Computed values

crystal, method, remark, W_sep [J/m2]
Σ55 (756)[11-2] symmetric tilt grain boundary in bcc Ta, r2SCAN, not checked against measurements, 4.40